Computed values

In₂TeSe (space group R3m, No. 160) | PBE+D3(BJ) | lowest Γ-point phonon frequency excluding acoustic modes (imaginary reported as negative) 35.13 1/cm
AlTaO4 (space group Cmmm), at 3 GPa | DFT-PBEsol | lowest Γ-point phonon frequency excluding acoustic modes (imaginary reported as negative) 115.7 1/cm
BaSrTi₂O₆ (space group Cm, No. 8), +4.5% (001) biaxial strain | DFT-r2SCAN | lowest Γ-point phonon frequency excluding acoustic modes (imaginary reported as negative) 79.63 1/cm | direction-averaged optical dielectric constant 4.835 | directionally averaged long-wavelength refractive index 2.199; vs experiment: Ba0.5Sr0.5TiO3 (alloy, Pm-3m): electronic permittivity = 5.48 (298 K, square of refractive index, film deposited at 50% OMR, refractive index squared), refractive index = 2.37 (film, at 600 nm, 298 K)
Sn₂CO₂, 2D form, +6% in-plane biaxial strain | MACE-MPA-0+D3(BJ) (machine-learned potential) | lowest Γ-point phonon frequency excluding acoustic modes (imaginary reported as negative) 103.3 1/cm